Relaxed structures from a DFT study of these cases:
- Fe on Ga's site with added H near the interface of Al2O3 on GaN(0001)
- Fe on Ga's site near the interface of Al2O3 on GaN(0001)

They can include metastable forms and reference structures, such as a clean host or a free molecule. Learned potentials proposed many of the starting structures, and made any amorphous part.

A periodic cell (Al52FeGa74H5N75O79, charge -1, net moment 3 μB), relaxed in r2SCAN:
286
Lattice="11.4785 0 0 -0.4415 11.47 0 -0.3313 -0.3754 23.6772" pbc="T T T"
N 7.867 5.504 0.025
N 0.797 10.095 0.021
N 8.746 2.465 0.098
N 2.531 4.014 0.067
N 10.958 4.792 0.109
N 6.969 8.559 0.134
N 6.549 0.181 0.211
N 0.34 1.696 0.172
N 4.756 6.269 0.154
N 1.689 7.068 0.233
N 3.913 9.372 0.175
N 10.05 7.839 0.278
N 9.159 10.895 0.27
Ga 5.17 1.492 0.66
Ga 2.161 2.204 0.688
Ga 7.362 3.745 0.67
Ga 4.317 4.475 0.744
Ga 2.55 10.634 0.731
Ga 8.307 0.74 0.844
Ga 10.48 3.017 0.763
Ga 1.227 5.249 0.792
Ga 9.582 6.009 0.795
Ga 6.562 6.756 0.764
Ga 3.488 7.577 0.801
Ga 0.348 8.364 0.822
Ga 5.68 9.837 0.81
Ga 10.97 11.346 0.786
Ga 8.69 9.09 0.875
N 5.203 1.455 2.641
N 2.117 2.216 2.649
N 10.509 2.983 2.709
N 7.407 3.739 2.663
N 4.314 4.497 2.7
N 1.232 5.27 2.727
N 9.62 6.021 2.738
N 6.539 6.794 2.718
N 3.447 7.566 2.73
N 5.665 9.866 2.739
N 2.552 10.634 2.689
N 10.961 11.385 2.721
N 8.298 0.702 2.765
N 0.363 8.34 2.75
N 8.729 9.1 2.789
Ga 3.445 0.958 3.311
Ga 5.651 3.227 3.326
Ga 3.886 9.359 3.341
Ga 6.52 0.194 3.361
Ga 0.362 1.707 3.354
Ga 8.737 2.492 3.37
Ga 2.554 3.986 3.355
Ga 10.949 4.759 3.389
Ga 7.851 5.508 3.359
Ga 4.771 6.28 3.352
Ga 1.683 7.05 3.378
Ga 10.063 7.811 3.378
Ga 6.966 8.576 3.398
Ga 0.802 10.124 3.39
Ga 9.189 10.892 3.394
N 6.53 0.188 5.307
N 3.447 0.971 5.255
N 0.36 1.705 5.299
N 8.752 2.474 5.322
N 5.658 3.239 5.281
N 2.548 3.993 5.309
N 10.949 4.76 5.338
N 7.86 5.525 5.306
N 4.768 6.295 5.3
N 1.681 7.042 5.31
N 10.064 7.816 5.311
N 6.973 8.59 5.332
N 3.893 9.352 5.28
N 0.807 10.12 5.326
N 9.196 10.884 5.329
Ga 5.203 1.462 5.939
Ga 4.321 4.506 5.922
Ga 6.538 6.8 5.949
Ga 3.436 7.575 5.938
Ga 2.586 10.652 5.878
Ga -0.073 -0.077 6.017
Ga 8.307 0.68 5.97
Ga 2.112 2.207 5.965
Ga 10.523 2.967 5.986
Ga 7.422 3.746 5.952
Ga 1.233 5.273 5.992
Ga 9.622 6.042 5.977
Ga 0.356 8.325 5.964
Ga 8.754 9.097 5.971
Ga 5.647 9.873 5.954
N 0.31 8.167 7.848
N 2.763 10.732 7.794
N -0.113 -0.053 7.919
N 8.288 0.67 7.916
N 5.209 1.487 7.882
N 2.106 2.204 7.926
N 10.525 2.967 7.942
N 7.425 3.746 7.897
N 4.315 4.516 7.866
N 9.59 6.023 7.923
N 6.535 6.812 7.892
N 3.428 7.58 7.887
N 8.738 9.089 7.91
N 5.642 9.882 7.899
N 1.229 5.249 7.959
H 1.795 10.503 8.114
Ga 6.517 0.208 8.545
Ga 8.748 2.448 8.534
Ga 5.652 3.255 8.501
Ga 2.568 3.979 8.539
Ga 4.763 6.305 8.483
Ga 6.976 8.618 8.51
Ga 3.88 9.354 8.537
Ga 3.468 0.999 8.581
Ga 0.35 1.639 8.62
Ga 10.904 4.761 8.573
Ga 7.842 5.53 8.558
Ga 1.668 7.072 8.571
Ga 10.056 7.803 8.606
Ga 9.222 10.872 8.583
Fe 0.328 9.772 8.903
N 5.621 3.258 10.431
N 4.766 6.328 10.409
N 6.979 8.666 10.447
N 6.469 0.253 10.496
N 3.393 0.93 10.533
N 8.729 2.456 10.477
N 2.592 3.973 10.507
N 7.792 5.527 10.523
N 3.841 9.382 10.476
N 0.336 1.634 10.634
N 10.865 4.739 10.556
N 1.68 7.026 10.568
N 10.035 7.719 10.581
N 9.189 10.899 10.551
N 0.776 10.012 10.777
Ga 7.382 3.716 11.049
Ga 1.212 5.215 11
Ga 5.623 9.925 11.048
Ga 10.468 2.924 11.128
Ga 4.365 4.562 11.062
Ga 6.499 6.873 11.064
Ga 3.467 7.594 11.08
Ga 8.769 9.11 11.095
Ga 8.258 0.675 11.176
Ga 5.137 1.524 11.166
Ga 2.109 2.209 11.202
Ga 2.513 10.614 11.209
Ga 9.512 6 11.284
Ga 0.312 8.227 11.285
Ga -0.538 11.281 11.35
H 8.25 0.665 12.714
O 1.09 5.034 12.84
O 6.575 7.385 12.836
O 4.797 1.94 12.945
O 7.311 3.385 12.882
O 4.757 4.781 12.913
O 3.871 7.51 12.887
O 9.061 8.978 12.94
O 5.337 9.992 12.872
O 1.828 2.459 13.054
O 10.385 3.003 13.083
O 2.559 10.871 13.117
O 9.009 6.125 13.152
O 0.2 7.858 13.212
O -0.315 10.773 13.182
Al 5.598 3.318 13.737
Al 8.135 7.676 13.66
Al 0.497 3.593 13.785
Al 5.289 8.378 13.798
Al 8.722 2.901 13.883
Al 4.012 6.068 13.913
Al 0.822 6.379 13.945
Al 4.175 10.889 13.926
Al 10.556 9.22 14.084
Al 1.127 11.164 14.322
Al 2.826 2.423 14.54
O 8.647 1.332 14.762
O -0.309 5.24 14.831
O 2.415 6.202 14.765
Al 9.322 5.735 14.918
O 6.956 8.616 14.861
O 5.517 0.469 15.014
O 4.108 3.614 15
O 4.247 9.417 14.968
O 5.07 6.851 15.063
O 9.628 7.622 15.119
O 0.421 0.806 15.21
O 6.633 2.979 15.23
O 8.965 4.012 15.192
O 3.022 0.785 15.258
O 0.721 9.652 15.254
O 9.435 10.243 15.259
Al 10.147 0.502 15.368
O 1.339 3.175 15.369
Al 7.009 1.174 15.587
O 7.517 5.935 15.671
Al 7.944 9.638 15.955
Al 6.488 7.314 16.124
Al 7.451 4.216 16.294
Al 4.479 0.852 16.497
Al 2.412 6.495 16.511
Al 0.614 1.983 16.645
Al -0.169 5.057 16.627
O 7.225 11.089 16.561
Al 4.34 3.972 16.727
Al 4.061 9.162 16.656
O 10.311 1.435 16.854
O 0.744 6.475 16.922
O 2.576 8.22 16.857
Al 0.977 9.124 16.9
O 9.724 5.827 16.975
Al 9.612 7.614 17.019
O 7.959 8.272 17.099
O 6.132 1.448 17.207
O 3.806 2.384 17.293
O 5.317 8.058 17.347
O 5.916 4.526 17.377
O 3.231 5.226 17.419
O 10.773 8.895 17.445
O -0.033 3.552 17.516
O 3.966 10.758 17.456
O 8.492 3.821 17.781
Al 9.549 2.461 18.03
Al 7.13 0.376 18.076
O 1.491 1.413 18.14
O 1.558 9.873 18.483
Al 9.057 5.364 18.698
O 8.477 1.192 18.762
Al 3.299 2.334 18.982
O 9.694 7.232 19.015
Al 5.067 7.683 19.061
Al 10.261 9.299 19.123
Al 1.522 -0.009 19.215
Al 5.89 4.645 19.203
O 5.896 10.799 19.249
O 2.129 3.69 19.347
O 8.673 10.127 19.342
O -0.638 11.02 19.314
Al 0.304 3.466 19.385
Al 2.924 5.33 19.369
O 4.646 6.019 19.424
O 3.744 8.818 19.423
Al 4.081 10.659 19.352
O 10.548 2.199 19.509
O 10.702 4.962 19.458
O 1.675 6.651 19.463
O 3.392 0.613 19.597
Al 1.942 8.454 19.649
Al 9.851 0.501 19.671
O 4.807 3.279 19.675
O 7.533 5.218 19.705
Al -0.194 6.67 19.812
O 6.498 8.097 19.928
Al 7.106 9.692 19.855
O 0.117 8.508 20.078
O 1.577 -0.269 21.136
O 6.732 2.091 21.333
O 0.535 3.621 21.307
O 3.043 5.143 21.297
O 3.976 10.63 21.317
O 9.316 0.631 21.404
O 3.4 2.293 21.54
O 5.807 4.779 21.522
O 2.041 8.661 21.466
Al 5.242 2.946 21.555
O 8.962 3.862 21.571
Al 7.604 5.137 21.649
O 10.791 6.325 21.554
O 7.237 9.764 21.624
Al 3.165 0.465 21.672
O 8.024 6.927 21.715
O 4.83 7.649 21.732
O 10.02 9.268 21.722
Al 0.475 9.599 21.759
Al 8.348 2.138 21.89
Al 2.233 3.651 21.861
Al 10.608 4.524 21.906
Al 6.633 8.073 21.88
Al 4.479 5.902 21.972
Al 3.667 9.011 22.003
Al 9.631 7.531 22.133
Al 8.759 10.482 22.134
H -0.016 1.302 22.828
H 6.256 -0.221 22.867
H 1.351 6.717 22.891
N 3.098 0.519 23.639
N 5.265 2.874 23.634

A periodic cell (Al52FeGa74H5N75O79, charge +1, net moment 5 μB), relaxed in r2SCAN:
286
Lattice="11.4785 0 0 -0.4415 11.47 0 -0.3313 -0.3754 23.6772" pbc="T T T"
N 7.859 5.503 0.035
N 0.793 10.094 0.045
N 8.734 2.467 0.092
N 2.526 4.013 0.068
N 10.952 4.796 0.106
N 6.957 8.554 0.142
N 6.53 0.175 0.214
N 0.334 1.689 0.199
N 4.748 6.268 0.163
N 1.688 7.062 0.239
N 3.907 9.366 0.18
N 10.044 7.833 0.28
N 9.154 10.893 0.294
Ga 5.158 1.492 0.66
Ga 2.169 2.204 0.671
Ga 10.464 3.026 0.735
Ga 7.35 3.746 0.661
Ga 4.312 4.474 0.741
Ga 2.556 10.633 0.719
Ga 8.284 0.748 0.816
Ga 1.222 5.244 0.786
Ga 9.574 6.006 0.789
Ga 6.552 6.751 0.763
Ga 3.483 7.575 0.807
Ga 0.342 8.347 0.805
Ga 5.669 9.831 0.814
Ga 10.965 11.338 0.797
Ga 8.677 9.071 0.857
N 2.13 2.216 2.646
N 8.262 0.714 2.746
N 5.18 1.45 2.656
N 10.488 2.997 2.691
N 7.394 3.736 2.667
N 4.309 4.496 2.708
N 1.227 5.264 2.734
N 9.611 6.022 2.745
N 6.527 6.787 2.726
N 3.437 7.567 2.749
N 0.355 8.315 2.746
N 2.56 10.63 2.689
N 8.712 9.072 2.781
N 5.652 9.86 2.755
N 10.948 11.382 2.788
Ga 3.435 0.945 3.331
Ga 0.368 1.772 3.27
Ga 5.641 3.222 3.325
Ga 0.842 10.072 3.327
Ga 9.099 10.869 3.3
Ga 6.492 0.193 3.358
Ga 8.721 2.497 3.355
Ga 2.557 3.989 3.353
Ga 10.94 4.765 3.379
Ga 7.839 5.503 3.353
Ga 4.763 6.276 3.352
Ga 1.679 7.037 3.387
Ga 10.058 7.802 3.377
Ga 6.946 8.561 3.396
Ga 3.88 9.355 3.363
N 6.514 0.184 5.31
N 3.419 0.939 5.295
N 0.356 1.741 5.261
N 8.747 2.471 5.316
N 5.646 3.225 5.289
N 2.541 3.984 5.315
N 10.946 4.752 5.337
N 7.853 5.518 5.307
N 4.76 6.292 5.307
N 1.665 7.048 5.338
N 10.066 7.813 5.33
N 6.966 8.587 5.34
N 3.864 9.359 5.318
N 0.795 10.098 5.31
N 9.126 10.869 5.281
Ga 11.351 -0.067 5.376
Ga 5.186 1.452 5.948
Ga 7.409 3.741 5.948
Ga 4.32 4.502 5.925
Ga 6.531 6.792 5.948
Ga 8.274 0.697 5.957
Ga 2.116 2.207 5.976
Ga 10.501 2.976 5.984
Ga 1.229 5.262 5.989
Ga 9.612 6.025 5.965
Ga 3.436 7.567 5.953
Ga 0.342 8.312 5.992
Ga 8.742 9.076 5.968
Ga 5.636 9.87 5.956
Ga 2.558 10.637 5.975
H -0.133 11.285 7.248
N 8.309 0.666 7.905
N 5.182 1.45 7.894
N 2.103 2.195 7.936
N 10.534 2.95 7.943
N 7.429 3.734 7.897
N 4.325 4.51 7.868
N 9.615 6.022 7.915
N 6.553 6.811 7.891
N 3.436 7.571 7.901
N 0.358 8.298 7.942
N 8.782 9.091 7.914
N 5.648 9.878 7.901
N 2.551 10.628 7.921
N 1.228 5.251 7.96
N -0.032 -0.092 8.2
Ga 5.648 3.234 8.505
Ga 4.782 6.298 8.492
Ga 6.989 8.609 8.516
Ga 3.886 9.356 8.547
Ga 6.519 0.201 8.554
Ga 3.434 0.931 8.6
Ga 8.749 2.45 8.55
Ga 2.59 3.978 8.551
Ga 10.912 4.755 8.588
Ga 7.852 5.524 8.561
Ga 1.695 7.04 8.587
Ga 10.075 7.783 8.6
Ga 9.168 10.864 8.602
Ga 0.379 1.737 8.707
Fe 0.879 10.003 8.74
N 5.646 3.254 10.426
N 4.796 6.32 10.411
N 7.011 8.664 10.444
N 6.506 0.246 10.496
N 8.755 2.449 10.484
N 2.616 3.969 10.511
N 7.828 5.531 10.52
N 10.086 7.751 10.55
N 3.873 9.374 10.485
N 9.232 10.886 10.538
N 3.411 0.922 10.552
N 10.886 4.743 10.559
N 1.711 7.021 10.568
N 0.364 1.651 10.675
N 0.837 9.99 10.67
Ga 1.238 5.208 11.016
Ga 7.404 3.719 11.056
Ga 4.394 4.557 11.073
Ga 6.527 6.867 11.076
Ga 3.505 7.583 11.094
Ga 8.79 9.107 11.109
Ga 5.656 9.919 11.062
Ga 8.29 0.67 11.191
Ga 5.17 1.52 11.168
Ga 2.151 2.216 11.247
Ga 10.479 2.937 11.173
Ga 9.543 6.017 11.286
Ga 0.352 8.209 11.301
Ga 2.578 10.612 11.253
Ga -0.498 11.275 11.332
H 8.314 0.61 12.722
O 1.104 5.034 12.844
O 6.604 7.391 12.835
O 4.83 1.927 12.935
O 7.329 3.378 12.877
O 4.782 4.777 12.914
O 3.897 7.507 12.892
O 9.094 8.97 12.933
O 5.357 9.996 12.876
O 1.847 2.468 13.077
O 10.394 3.011 13.097
O 9.047 6.134 13.139
O -0.244 10.733 13.123
O 2.581 10.854 13.123
O 0.236 7.855 13.192
Al 5.611 3.307 13.745
Al 8.159 7.679 13.676
Al 0.504 3.604 13.811
Al 5.314 8.38 13.812
Al 8.725 2.908 13.902
Al 4.04 6.064 13.922
Al 4.2 10.894 13.941
Al 0.849 6.378 13.958
Al 10.581 9.216 14.096
Al 1.145 11.164 14.336
Al 2.825 2.424 14.577
O 8.653 1.333 14.758
O -0.285 5.232 14.832
O 2.442 6.197 14.765
Al 9.347 5.738 14.923
O 6.976 8.625 14.858
O 5.529 0.482 15.022
O 4.123 3.607 14.998
O 4.272 9.422 14.974
O 5.097 6.857 15.062
O 9.654 7.628 15.109
O 0.416 0.803 15.194
O 6.658 2.985 15.226
O 8.984 4.02 15.199
O 0.718 9.642 15.244
O 9.445 10.252 15.234
O 3.027 0.768 15.253
Al 10.143 0.51 15.383
O 1.346 3.171 15.387
Al 7.022 1.181 15.6
O 7.54 5.949 15.656
Al 7.959 9.649 15.955
Al 6.509 7.322 16.133
Al 7.464 4.229 16.295
Al 4.494 0.852 16.509
Al 2.431 6.503 16.512
Al -0.149 5.07 16.638
O 7.249 11.103 16.569
Al 0.614 1.986 16.656
Al 4.348 3.975 16.729
Al 4.079 9.168 16.663
O 2.595 8.228 16.848
O 10.317 1.449 16.859
O 0.752 6.51 16.888
Al 0.983 9.106 16.897
O 9.739 5.831 16.971
Al 9.624 7.615 17.025
O 7.973 8.277 17.092
O 6.143 1.455 17.214
O 3.808 2.383 17.282
O 5.923 4.539 17.367
O 3.23 5.223 17.42
O 5.332 8.061 17.353
O 10.773 8.905 17.439
O -0.016 3.566 17.527
O 3.978 10.761 17.464
O 8.497 3.83 17.784
Al 9.547 2.467 18.043
Al 7.137 0.381 18.088
O 1.507 1.413 18.137
O 1.559 9.865 18.48
Al 9.059 5.369 18.703
O 8.483 1.197 18.776
Al 3.286 2.33 18.968
O 9.698 7.231 19.011
Al 5.071 7.686 19.066
Al 10.268 9.312 19.116
Al 1.528 -0.013 19.212
Al 5.889 4.648 19.194
O 5.902 10.804 19.259
O -0.632 11.029 19.308
Al 0.305 3.472 19.394
O 2.13 3.69 19.36
Al 2.925 5.332 19.373
O 4.646 6.02 19.427
O 3.745 8.819 19.434
O 8.68 10.13 19.362
Al 4.089 10.66 19.36
O 10.554 2.203 19.515
O 10.698 4.964 19.477
O 1.669 6.654 19.456
O 3.393 0.612 19.606
Al 9.858 0.505 19.682
O 4.802 3.282 19.666
O 7.528 5.221 19.706
Al 1.941 8.456 19.653
Al -0.195 6.677 19.819
O 6.498 8.104 19.94
Al 7.11 9.698 19.869
O 0.111 8.517 20.085
O 1.576 -0.272 21.142
O 6.722 2.084 21.336
O 0.532 3.619 21.316
O 3.037 5.151 21.302
O 3.979 10.629 21.326
O 9.323 0.634 21.419
O 3.403 2.295 21.55
Al 5.234 2.946 21.54
O 5.802 4.774 21.533
O 2.034 8.657 21.477
O 8.954 3.865 21.574
Al 7.597 5.138 21.641
O 10.794 6.333 21.562
O 7.24 9.764 21.642
Al 3.167 0.466 21.662
O 8.02 6.925 21.724
O 4.828 7.646 21.741
O 10.026 9.272 21.75
Al 0.47 9.599 21.759
Al 8.341 2.14 21.877
Al 2.233 3.652 21.852
Al 10.603 4.53 21.892
Al 6.628 8.072 21.878
Al 4.475 5.901 21.975
Al 3.665 9.007 21.999
Al 9.627 7.532 22.129
Al 8.763 10.484 22.144
H 6.222 -0.232 22.869
H -0.022 1.275 22.854
H 1.359 6.708 22.895
N 3.094 0.517 23.639
N 5.258 2.87 23.646

A periodic cell (Al52FeGa74H5N75O79, charge +2, net moment 4 μB), relaxed in r2SCAN:
286
Lattice="11.4785 0 0 -0.4415 11.47 0 -0.3313 -0.3754 23.6772" pbc="T T T"
N 7.859 5.501 0.044
N 0.795 10.09 0.043
N 8.739 2.463 0.113
N 2.524 4.011 0.074
N 10.95 4.79 0.129
N 6.541 0.176 0.226
N 0.334 1.692 0.19
N 4.748 6.265 0.171
N 6.964 8.555 0.153
N 3.904 9.365 0.19
N 1.681 7.064 0.252
N 10.043 7.834 0.298
N 9.154 10.893 0.288
Ga 5.163 1.489 0.655
Ga 2.157 2.202 0.683
Ga 7.353 3.742 0.666
Ga 4.311 4.468 0.741
Ga 2.547 10.631 0.73
Ga 8.299 0.738 0.842
Ga 10.472 3.013 0.762
Ga 1.223 5.244 0.793
Ga 9.572 6.006 0.8
Ga 6.555 6.752 0.766
Ga 3.479 7.571 0.804
Ga 0.34 8.358 0.823
Ga 5.674 9.832 0.809
Ga 10.965 11.342 0.785
Ga 8.683 9.087 0.879
N 5.193 1.449 2.657
N 2.11 2.211 2.667
N 10.503 2.976 2.723
N 7.399 3.734 2.677
N 4.306 4.491 2.713
N 1.226 5.269 2.747
N 6.53 6.79 2.734
N 2.548 10.627 2.715
N 10.953 11.38 2.74
N 8.289 0.697 2.777
N 9.613 6.02 2.761
N 3.434 7.558 2.753
N 0.353 8.332 2.77
N 8.726 9.092 2.811
N 5.658 9.86 2.755
Ga 3.44 0.956 3.303
Ga 0.355 1.705 3.341
Ga 5.644 3.222 3.319
Ga 2.549 3.984 3.348
Ga 4.764 6.271 3.344
Ga 3.885 9.347 3.324
Ga 6.51 0.191 3.351
Ga 8.727 2.49 3.36
Ga 10.941 4.752 3.379
Ga 7.84 5.502 3.353
Ga 1.669 7.047 3.382
Ga 10.058 7.805 3.38
Ga 6.958 8.568 3.392
Ga 0.793 10.115 3.365
Ga 9.175 10.887 3.378
N 6.52 0.184 5.313
N 3.436 0.952 5.286
N 0.352 1.692 5.319
N 8.742 2.47 5.327
N 5.647 3.231 5.292
N 2.537 3.989 5.321
N 10.941 4.747 5.345
N 7.85 5.521 5.315
N 4.757 6.289 5.309
N 6.968 8.586 5.346
N 3.895 9.331 5.3
N 0.801 10.112 5.34
N 9.183 10.876 5.343
N 1.654 7.05 5.354
N 10.069 7.812 5.353
Ga 2.603 10.619 5.795
Ga 11.38 -0.082 5.939
Ga 8.289 0.685 5.948
Ga 5.201 1.459 5.933
Ga 7.41 3.741 5.944
Ga 4.316 4.499 5.917
Ga 6.528 6.793 5.942
Ga 3.431 7.552 5.933
Ga 5.65 9.873 5.939
Ga 2.108 2.211 5.957
Ga 10.507 2.962 5.971
Ga 1.217 5.26 5.981
Ga 9.609 6.02 5.959
Ga 0.342 8.336 5.965
Ga 8.74 9.087 5.964
H 1.613 11.194 7.54
N 8.297 0.661 7.91
N 5.196 1.469 7.888
N 2.098 2.198 7.936
N 10.524 2.929 7.942
N 7.423 3.74 7.901
N 4.306 4.516 7.867
N 9.603 6.011 7.918
N 6.528 6.816 7.893
N 3.396 7.583 7.891
N 8.744 9.083 7.924
N 5.59 9.896 7.895
N 2.463 10.731 7.897
N -0.489 11.321 7.935
N 1.201 5.271 7.961
N 0.32 8.337 7.983
Ga 8.734 2.447 8.547
Ga 5.646 3.256 8.507
Ga 2.567 3.994 8.545
Ga 4.762 6.299 8.489
Ga 6.949 8.615 8.517
Ga 3.87 9.322 8.54
Ga 6.511 0.209 8.56
Ga 3.485 1.035 8.634
Ga 0.357 1.677 8.649
Ga 10.896 4.738 8.593
Ga 7.83 5.527 8.564
Ga 1.676 7.041 8.61
Ga 10.005 7.763 8.615
Ga 9.162 10.861 8.581
Fe 0.642 10.015 8.749
N 5.622 3.252 10.43
N 4.766 6.325 10.407
N 6.969 8.671 10.444
N 6.479 0.252 10.501
N 8.735 2.442 10.482
N 2.595 3.968 10.501
N 7.799 5.53 10.523
N 3.83 9.381 10.451
N 9.212 10.873 10.519
N 3.399 0.922 10.553
N 0.342 1.615 10.628
N 10.867 4.732 10.561
N 1.686 7.017 10.573
N 10.048 7.736 10.554
N 0.796 9.947 10.599
Ga 1.215 5.195 11.026
Ga 7.384 3.715 11.056
Ga 4.373 4.558 11.079
Ga 6.497 6.869 11.083
Ga 3.48 7.585 11.1
Ga 8.75 9.1 11.115
Ga 5.624 9.931 11.073
Ga 8.267 0.668 11.188
Ga 5.155 1.527 11.195
Ga 2.121 2.212 11.22
Ga 10.462 2.922 11.165
Ga 2.555 10.61 11.226
Ga 9.513 5.998 11.303
Ga 0.304 8.163 11.32
Ga -0.56 11.287 11.336
H 8.323 0.564 12.717
O 1.101 5.019 12.847
O 6.579 7.407 12.833
O 7.31 3.347 12.868
O 4.784 4.787 12.91
O 3.88 7.525 12.886
O 9.075 8.954 12.928
O 5.293 10.023 12.87
O 4.764 1.943 12.954
O 1.83 2.44 13.037
O 10.392 2.995 13.085
O 9.028 6.125 13.145
O -0.241 10.689 13.073
O 2.535 10.816 13.077
O 0.219 7.822 13.186
Al 8.132 7.669 13.685
Al 5.603 3.31 13.76
Al 0.509 3.581 13.813
Al 5.289 8.415 13.822
Al 8.716 2.908 13.903
Al 4.046 6.079 13.914
Al 0.851 6.357 13.975
Al 4.134 10.937 13.971
Al 10.556 9.173 14.116
Al 1.133 11.118 14.327
Al 2.867 2.379 14.505
O 8.66 1.327 14.742
O -0.276 5.208 14.843
O 2.453 6.184 14.754
Al 9.348 5.738 14.936
O 6.961 8.642 14.852
O 5.557 0.488 15.017
O 4.131 3.588 14.987
O 4.247 9.448 14.98
O 5.086 6.882 15.058
O 9.646 7.634 15.102
O 3.083 0.7 15.17
O 0.426 0.764 15.182
O 6.668 2.984 15.221
O 8.972 4.027 15.188
O 0.693 9.591 15.222
O 9.44 10.257 15.214
O 1.391 3.116 15.346
Al 10.149 0.513 15.386
Al 7.042 1.183 15.604
O 7.53 5.961 15.648
Al 7.957 9.657 15.949
Al 6.5 7.335 16.136
Al 7.455 4.236 16.291
Al 4.528 0.849 16.514
Al 2.45 6.515 16.497
Al 0.64 2.002 16.645
O 7.269 11.113 16.572
Al 4.33 3.966 16.721
Al -0.135 5.118 16.656
Al 4.082 9.182 16.674
O 10.333 1.505 16.825
O 0.744 6.604 16.811
O 2.617 8.229 16.839
Al 0.963 9.029 16.883
O 9.738 5.84 16.955
Al 9.603 7.622 17.045
O 7.958 8.284 17.082
O 6.162 1.461 17.217
O 3.808 2.364 17.266
O 5.91 4.535 17.355
O 3.204 5.212 17.406
O 5.331 8.068 17.355
O 10.744 8.92 17.434
O 0.068 3.607 17.507
O 3.991 10.772 17.473
O 8.501 3.838 17.772
Al 9.532 2.465 18.037
Al 7.144 0.377 18.095
O 1.524 1.399 18.115
O 1.542 9.838 18.459
Al 9.053 5.371 18.705
O 8.495 1.193 18.77
Al 3.286 2.316 18.959
O 9.683 7.223 19.001
Al 5.069 7.685 19.069
Al 10.274 9.333 19.116
Al 1.539 -0.028 19.192
Al 5.882 4.642 19.188
O 5.909 10.802 19.265
O -0.628 11.043 19.302
Al 0.312 3.489 19.384
O 2.14 3.679 19.371
O 10.702 4.974 19.446
Al 2.919 5.329 19.377
O 4.638 6.016 19.412
O 1.654 6.647 19.433
O 3.743 8.821 19.434
O 8.684 10.135 19.371
Al 4.098 10.659 19.377
O 10.564 2.219 19.488
O 3.392 0.603 19.605
Al 1.936 8.451 19.649
Al 9.869 0.519 19.691
O 4.805 3.27 19.659
O 7.523 5.212 19.704
Al -0.211 6.679 19.828
O 6.497 8.099 19.942
Al 7.115 9.691 19.873
O 0.102 8.512 20.082
O 1.579 -0.286 21.136
O 6.727 2.083 21.346
O 0.527 3.631 21.313
O 3.033 5.154 21.304
O 3.977 10.626 21.335
O 9.33 0.641 21.422
Al 5.234 2.941 21.539
O 5.797 4.772 21.534
O 2.032 8.641 21.474
O 3.405 2.29 21.557
O 8.956 3.862 21.582
Al 7.594 5.134 21.641
O 10.778 6.323 21.566
O 7.239 9.761 21.645
Al 3.161 0.461 21.669
O 8.017 6.92 21.73
O 4.828 7.643 21.749
O 10.026 9.267 21.755
Al 0.472 9.592 21.763
Al 8.343 2.138 21.897
Al 2.231 3.649 21.851
Al 10.601 4.523 21.919
Al 6.629 8.07 21.885
Al 4.474 5.899 21.982
Al 3.659 9.002 22.005
Al 9.622 7.531 22.146
Al 8.763 10.484 22.141
H -0.023 1.297 22.845
H 6.247 -0.227 22.882
H 1.345 6.714 22.908
N 3.091 0.515 23.653
N 5.261 2.869 23.652
